Q: What does r2SCAN+D3(BJ)-ATM give for Mg2ZnN2 [C2/m, #12] (remark: doubtful)?
A: The hole mass (harmonic mean over directions) is 1.578 m_e.

Q: What does DFT (r2SCAN) give for Ba2CdBi2 [Cmc21, #36]?
A: The hole mass (harmonic mean over directions) is 0.162 m_e.